Computed values

compound  system  theory  remark  quadrupole coupling C_Q of ⁶⁷Zn [MHz]
glassy InGaZnO4  Zn atom (bonded to 4 O; 3.49 Å from the defect) at an O vacancy holding two H (charge 0; as two H on metals; the missing O was bonded to 2 Ga and 1 Zn; nearest metals Ga at 1.9 Å, Zn at 2.1 Å, Ga at 2.5 Å, Ga at 3.1 Å and Zn at 3.4 Å)  LAK on r²SCAN geometries  such values missed their lab check; a learned potential made the glass  17.0